First-principles data

Q: What does MACE-MPA-0 (machine-learned potential) give for Co6VTa [Cmmm] (SL with (m, n) = (1, 1))?
A: The bulk elastic modulus is 209 GPa.

Task: estimate the GGA-PBEsol result for MoWTiHfSi4 [Pmm2] (SL with (m, n) = (1, 1)).
Answer: mass density 8.528 g/cm^3, ⟨d_NN⟩ 2.605 angstrom, unit-cell edge length a 3.099 angstrom, lattice parameter b 8.110 angstrom, lattice parameter c 4.792 angstrom and average nearest-neighbor distance around Ti (CN = 12) 2.786 angstrom

Task: estimate the PBE+D3(BJ) result for a 2D sheet of HfSeTe.
Answer: ΔE_f -0.95 eV atom⁻¹

Q: What does GGA-PBEsol give for MnP-type PtSi (remark: doubtful: the average over energy may be far from the value at the Fermi level itself, and can even change the other way)?
A: The electronic DOS in a window of about ±0.4 eV centered on the Fermi energy is 0.238 states/eV per atom.

Q: What does GGA-PBE give for NbTaSrLi2O7 [P4/mmm] (SL with (m, n) = (2, 2))?
A: The ΔE_f is -2.75 eV atom⁻¹.

Q: What does GGA-PBEsol give for SnCu3 [P6_3/mmc]?
A: The electronic DOS in a window of about ±0.4 eV centered on the Fermi energy is 0.274 states/eV per atom.

Q: What does GGA-PBE give for Sn3Mg3S4Se2 [P2/c] (SL with (m, n) = (2, 2))?
A: The average nearest-neighbor distance around Sn (CN = 6) is 2.957 angstrom and the average nearest-neighbor distance around Mg (CN = 6) is 2.732 angstrom.

Task: estimate the PBE+D3+SOC result for a 2D sheet of Ga2SeS (parallel bilayer, S-on-Se stacking) (remark: doubtful).
Answer: conduction band minimum below the vacuum level 3.68 eV

Task: estimate the GGA-PBEsol result for FeCrTe2 [Pmma] (SL with (m, n) = (1, 1)) (remark: not the ground state).
Answer: mean atomic volume 19.2 Å³/atom

Q: What does revPBE give for NiCoSi4 [P4/mmm]?
A: The electronic DOS in a window of about ±0.4 eV centered on the Fermi energy is 0.197 states/eV per atom.

Task: estimate the r²SCAN result for CuCo [P4/mmm] (SL with (m, n) = (1, 1)).
Answer: magnetization M 0.94 μ_B/atom

Task: estimate the GGA-PBEsol result for PbSnSi4Ge6 [Pmm2] (SL with (m, n) = (1, 1)).
Answer: mass density 5.075 g/cm^3, ⟨d_NN⟩ 2.442 angstrom, unit-cell edge length a 4.058 angstrom, lattice parameter b 12.20 angstrom, lattice parameter c 5.777 angstrom and average nearest-neighbor distance around Sn (CN = 4) 2.625 angstrom